DFT results

PBEsol on r2SCAN+rVV10 geometries gives an unsupported 4-cation-layer ZrO2 (110) slab cleaved from the centrosymmetric orthorhombic Pbcn phase (indexed on a 5.0 × 5.6 × 5.2 Å cell, bare) (remark: not checked against measurements) an E_rel of the parent crystal (reference: bulk monoclinic P21/c) of 159.5 meV per cation. one-shot HSE06 on r2SCAN+rVV10 orbitals and geometries predicts that a polar o-phase (Pca21) HfO2 (101) film with 8 layers of metal ions and vacuum on both sides (polar axis c, with 3 NH3 taken up on each face per 36 Å² cell) (remark: not checked against measurements) has an E_rel of the parent crystal (reference: bulk monoclinic P21/c) of 71.9 meV per cation. one-shot HSE06 on r2SCAN+rVV10 orbitals and geometries gives a polar o-phase (Pca21) Hf0.5Zr0.5O2 (001) film with 6 layers of metal ions and vacuum on both sides (polar axis c, Hf and Zr in alternate planes, with 1 × (O replaced by NH) on each face per 26 Å² cell, faces named by its polarization as cut) (remark: not checked against measurements) an E_rel of the parent crystal (reference: bulk monoclinic P21/c) of 66.7 meV per cation.